Calculated properties

Crystal & Space group & System & Theory & Remark & Result \\
\hline
ZrPd$_5$In$_4$ & P4/mmm & - & MS-B86bl & doubtful: it includes the strain energy of another functional's geometry & E$_{form}$ -0.58 eV per atom \\
Ti6Bi2P & P-62m & (10-10) surface, 6.3 Å film & r2SCAN+D3(BJ) & - & γ$_{surf}$ 1.56 J m-2 \\
Pt3Cu2Al3 & P4mm & neutral H interstitial, 32-atom cell, from the pure elements & PBEsol & - & ΔE$_f$ 0.32 eV \\
La3N2S & P-3m1 & (11-20) surface, 7.6 Å film & PBEsol & - & γ$_{surf}$ 1.11 J m-2 \\
(0 0 1) Ca$_4$Sn$_2$N surface & I4$_1$/amd & 14.3 Å film & HSE06 & - & calculated VBM–CBM gap 0.00 eV \\
(11$\bar{2}$0) MgSc$_2$Au$_4$In surface & R$\bar{3}$m & 9.4 Å film & PET-OMAD-S (machine-learned potential) & - & γ$_{surf}$ 1.09 J m-2 \\
LaCrCl$_3$F$_3$ & Fmm2 & - & PBEsol & doubtful & harmonic average of the effective mass of holes over crystal directions 5.237 m_e \\
Sc5S2 & C2/c & (001) surface, 6.2 Å film & r2SCAN & - & γ$_{surf}$ 1.29 J m-2 \\
Cl$_6$Li$_2$RbY & No. 148 & neutral interstitial lithium, periodic cell with 40 atoms & vdW-DF-cx & doubtful: the moment doesn't fit the electron count, so bands are partly filled on this k-mesh & total spin magnetic moment of the cell 0.895 μ_B; maximum site-projected spin moment 0.173 μ_B \\
W8Mo & I4/mmm & (110) surface, 13.4 Å film & HSE06 & - & work function φ 4.95 eV \\
InGa3P2As2 & P-4m2 & Ge substituting for P, 1 in 8 & MS-PBEl & doubtful: it includes the strain energy of another functional's geometry & substitutional energy 1.38 eV \\
RuCu & - & (11$\bar{2}$0) surface slab, about 8 Å thick, with Co for the outermost Ru & r2SCAN & - & average DOS within approximately ±0.2 eV of the Fermi level 0.853 states/eV per atom; spin polarisation near the Fermi level 1.56 %; maximum site-projected spin moment 2.055 μ_B \\